Simulation summary

Task: estimate the transition-state theory on HSE06-D3(BJ)//r2SCAN+rVV10 result for the reaction SiHCl3(g) → SiCl3* + H* (dissociative adsorption) at the two atoms of one dimer (bare Si and bare Si) on hydrogen-passivated (2×1) reconstruction of the silicon (001) surface, outside the reaction site (2.36 nm² cell) (remark: r2SCAN+rVV10 missed its lab check on barriers).
Answer: log10 of the rate of crossing the barrier in s⁻¹ (from the gas at 1 Torr, per free site, 400 °C) 2.5, log10 of the rate of crossing the barrier in s⁻¹ (from the gas at 1 Torr, per free site, 600 °C) 2.2, log10 of the rate of crossing the barrier in s⁻¹ (from the gas at 1 Torr, per free site, 800 °C) 2.1, log10 of the rate of crossing the barrier in s⁻¹ (from the gas at 1 Torr, per free site, 1000 °C) 2.1, log10 of the rate constant of crossing the barrier in s⁻¹ (from the adsorbed state, 400 °C) 9.9 and log10 of the rate constant of crossing the barrier in s⁻¹ (from the adsorbed state, 600 °C) 10.3

Task: estimate the LDA result for zincblende GaN with 41.7% Er cation substitution (stress-free, one quasi-random Ga28Er20N48 cell) (remark: the same calculation in HSE06 missed its lab check; 4f levels left out).
Answer: theoretical band gap (counting any defect levels) 1.75 eV

Task: estimate the HSE06 on r2SCAN+rVV10 geometries result for wurtzite-type GaN with scandium substituted on 8.33% of the cation sites (stress-free, one quasi-random Ga44Sc4N48 cell, lowest unconstrained path found for polarization reversal in 48 formula units) (remark: not checked against measurements).
Answer: switching barrier 99.6 meV per formula unit

Task: estimate the optB88-vdW//rev-vdW-DF2 result for CCHCH2CCCHCHC on Rh(211) (remark: the same calculation in rev-vdW-DF2 missed its lab check).
Answer: formation energy (against CH4(g) and H2(g)) 7.53 eV

Q: What does r2SCAN give for a substitutional nitrogen impurity (N_O) in an amorphous oxide of In and Ga in the atomic ratio 3:1 (at an O site originally bonded to Ga at 1.85 Å, In at 2.17 Å, In at 2.31 Å, In at 2.32 Å, Fermi level at the conduction band minimum, against ½N2 and ½O2) (remark: a learned potential made the glass; not checked against measurements, and a related check on crystals missed; a single hole may be bound too weakly; one site in one model; includes a lasting rearrangement of the glass)?
A: The formation energy (charge 0) is 4.62 eV.

Q: What does LDA give for polar orthorhombic (Pca21) HfO2 with Al on 12.5% of the cation sites and compensating vacancies on 3.12% of the O sites ((111) film at 0% biaxial strain, one quasi-random Hf28Al4O62 cell) (remark: not checked against measurements; a more distorted form of the stress-free polar phase is lower)?
A: The lattice constant a is 5.184 Å, the lattice constant b is 4.929 Å and the lattice constant c is 4.970 Å.

Q: What does B2GP-PLYP-D3(BJ)//ωB97X-D3(BJ) give for the gas-phase dissociative ionization e⁻ + CF3CH2OH → OCH2CF3⁺ (rearranged) + H + 2 e⁻ (parent molecule: 2,2,2-trifluoroethanol) (remark: this method's mean absolute error is over its lab check's limit)?
A: The thermochemical threshold energy at 0 K is 12.24 eV.

Task: estimate the HSE06 on r2SCAN geometries result for an O atom (bonded to 3 In; 3.76 Å from the defect) at an O vacancy (charge +2; the missing O was bonded to 1 In, 1 Ga and 1 Zn; nearest metals In at 2.5 Å, Zn at 2.7 Å, Ga at 2.8 Å, Zn at 3.0 Å and In at 3.1 Å) in low-density a-InGaZnO4 (ρ = 5.24 g/cm³) (remark: such values missed their lab check; a learned potential made the glass).
Answer: quadrupole coupling C_Q of ¹⁷O 5.06 MHz

Q: What does rev-vdW-DF2 give for the elementary step CH2C(C)CH* → CH2CC* + CH* over Ru(0001) in the presence of 3.9 preadsorbed CN species per nm² (1.02 nm² cell) (remark: not checked against measurements; the layer rearranges into a higher form than its reference, and a lower one may exist)?
A: The reaction energy (each species adsorbed separately) is -0.35 eV.

Task: estimate the PBEsol result for La-doped anatase TiO2 with 2 La substituting for Ti and 1 oxygen vacancy per 8 formula units (lowest arrangement found, stress-free, space group P1, the ideal anatase cell's axes a ≤ b) (remark: the same calculation in PBEsol on the r2SCAN+rVV10 structure missed its lab check; the anatase cell is probably only metastable; the anatase cell is partly reconstructed).
Answer: optical permittivity along a 5.19, optical permittivity along b 4.77 and optical permittivity along c 4.90

Q: What does LC-ωPBE-D3(BJ)/SMD//B3LYP-D4 with no outer waters give for the aqueous equilibrium [TaO(OH)3(H2O)2] + C2H8O7P2 ⇌ [Ta(C2H6O7P2)(OH)3(H2O)] + 2 H2O (ligand, in any protonation state: 1-hydroxyethane-1,1-diphosphonate) (remark: not checked against measurements, and ωB97M-V/SMD's mean absolute error on binding constants is 8.1 log units)?
A: The log10 of the equilibrium constant at 25 °C is 19.6.

Q: What does LDA give for polar orthorhombic (Pca21) HfO2 with Ce on 18.8% of the cation sites (stress-free, one quasi-random Hf26Ce6O64 cell)?
A: The lattice constant a is 5.229 Å, the lattice constant b is 5.068 Å and the lattice constant c is 5.087 Å.

Q: What does r2SCAN on r2SCAN+rVV10 geometries give for one N2 molecule in SiO2 (amorphous, densified) (at one cell's bottleneck, in a ring of 7 Si and 7 O atoms, centred 1.93 Å from the nearest atom of the undisturbed glass, closest contact N to O 2.45 Å) (remark: not checked against measurements; the glass is a bond-switching model)?
A: The barrier to permeation (highest point of the easiest path through the glass, relative to the free gas) is 2.35 eV and the barrier to diffusion (highest point of the easiest path through the glass, relative to the lowest site) is 2.07 eV.

Task: estimate the HSE06 on r2SCAN geometries result for an O atom (bonded to 4 Ga; 2.64 Å from the defect) at an O vacancy holding one H (charge +1; as H on metal; the missing O was bonded to 3 Ga; nearest metals Ga at 1.9 Å, Ga at 2.2 Å, Ga at 2.3 Å, Ga at 3.3 Å and Ga at 3.7 Å) in a-Ga2O3 (remark: such values missed their lab check; a learned potential made the glass).
Answer: quadrupole coupling C_Q of ¹⁷O -3.35 MHz

Q: What does r2SCAN give for a vacant Si site in LuSi [Cmcm] (remark: not checked against measurements; a lower path may exist)?
A: The migration volume (along b) is 19.1 Å³, the Vineyard attempt frequency (along b) is 14 THz and the magnitude of the saddle's imaginary frequency (along b) is 1.5 THz.

Task: estimate the ωB97X-D3(BJ) result for the reactant complex of the gas-phase oxidative addition RhCp(CO) + CH3CH2I → Rh(C2H5)CpI(CO) (singlet).
Answer: C-I distance (bond that the reaction breaks) 2.14 Å, C-I Mayer bond order (bond that the reaction breaks) 0.98, Rh-C distance (bond that the reaction forms) 3.68 Å, Rh-C Mayer bond order (bond that the reaction forms) 0.02, Rh-I distance (bond that the reaction forms) 2.57 Å and Rh-I Mayer bond order (bond that the reaction forms) 0.65

Q: What does LAK give for B2 PdIn (r2SCAN structure)?
A: The ballistic conductance per area (across the (001) plane) is 0.823 ×10¹⁵ S/m², the ballistic conductance per area (across the (110) plane) is 0.811 ×10¹⁵ S/m² and the ballistic conductance per area (across the (111) plane) is 0.843 ×10¹⁵ S/m².

Task: estimate the LDA result for monoclinic (P21/c) Hf0.25Zr0.75O2 with uncompensated vacancies on 4.69% of the O sites (stress-free, one quasi-random Zr24Hf8O61 cell) (remark: not checked against measurements).
Answer: mean static permittivity (at fixed strain) 19.8, mean optical permittivity 6.33, lowest principal static permittivity (at fixed strain) 15.7, middle principal static permittivity (at fixed strain) 20.8 and highest principal static permittivity (at fixed strain) 22.8

Task: estimate the DD-r2SCAN result for H in an interstitial position next to a substitutional Sn dopant in Ge (net spin 1 μB at charge 0 and 0 μB at charge -1) (remark: one charge is never the lowest (negative U); such values missed their lab check).
Answer: relaxation energy (charge 0, from the geometry of charge -1) 0.09 eV, Huang Rhys factor (charge 0, from the geometry of charge -1) 7.5, effective phonon energy (charge 0, along the 0/-1 configuration coordinate) 12 meV, relaxation energy (charge -1, from the geometry of charge 0) 0.10 eV, Huang Rhys factor (charge -1, from the geometry of charge 0) 8.0 and effective phonon energy (charge -1, along the 0/-1 configuration coordinate) 13 meV

Q: What does ωB97X-D3(BJ) give for gaseous Rh(EtCp)(CO)2?
A: The dipole moment is 2.66 D.

Q: What does PBEsol give for Na and Ga co-doped wurtzite ZnO (8.33% and 8.33% of cation sites, respectively) (stress-free, one quasi-random Zn40Na4Ga4O48 cell, single domain) (remark: the same calculation in r2SCAN+rVV10 missed its lab check; the gap is narrow, which makes responses unsure)?
A: The piezoelectric constant d33 is 13.8 pm/V, the piezoelectric constant d31 is -6.4 pm/V, the piezoelectric constant d15 is -13.2 pm/V and the piezoelectric constant d33,f of a clamped film (along c) is 6.97 pm/V.

Q: What does LAK on r2SCAN geometries give for an O atom (bonded to 2 Ga and 2 Zn; 3.84 Å from the defect) at interstitial H (charge +1; as a hydroxyl; nearest metals Zn at 2.4 Å, Zn at 2.5 Å, Zn at 2.5 Å, Zn at 2.6 Å and Ga at 2.8 Å) in amorphous In-Ga-Zn-O (In:Ga:Zn = 1:3:6) (remark: such values missed their lab check; a learned potential made the glass)?
A: The quadrupole coupling C_Q of ¹⁷O is -2.04 MHz.

Q: What does ωB97M-V//ωB97X-D3(BJ) give for gaseous PEt3 (name: triethylphosphine)?
A: The vertical ionization energy is 8.26 eV.

Q: What does PBEsol give for polar Pca2₁ HfO2 containing Sr on 6.25% of cation sites together with compensating O-site vacancies on 3.12% of O sites (stress-free, one quasi-random Hf30Sr2O62 cell, single domain, axis 1 the long one and 3 along the polarization as counted from fluorite) (remark: not checked against measurements)?
A: The piezoelectric constant d33 is -2.1 pm/V, the piezoelectric constant d31 is -1.8 pm/V, the piezoelectric constant d32 is -3.1 pm/V, the piezoelectric constant d15 is -3.6 pm/V, the piezoelectric constant d24 is 5.8 pm/V and the piezoelectric constant d33,f of a clamped film (along c) is -3.75 pm/V.